DFT results

- Ga₂NP (space group P6̄m2, hexagonal): rev-vdW-DF2 density 3.776 g/cm³, mean distance to the nearest neighbour 2.095 Å, lattice constant a 3.629 Å, lattice constant c 7.109 Å, mean distance from the Ga site to its 3 nearest neighbours 2.095 Å